First-principles data

Q: What does RPBE on r2SCAN geometries give for Co$_{\mathrm{C}}$ in ZrC [No. 225] (rich limits set by the pure elements or spontaneous vacancies, ignoring other compounds) (remark: not checked against measurements)?
A: The solution energy of Co under Zr-rich conditions, relative to bulk Co is 3.45 eV and the solution energy of Co under C-rich conditions, relative to bulk Co is 4.32 eV.

Task: estimate the RPBE on r2SCAN geometries result for vanadium at the Si position in Ni$_{3}$Si [No. 221] (remark: not checked against measurements).
Answer: dissolution energy of V with elemental bulk V and Si as reference states 0.89 eV